First-principles data

With EAM (force field), we obtain for the CoFe₂Pt (110) surface (Pmmm) (d_slab = 4.2 Å) a surface energy of 2.2 J m-2.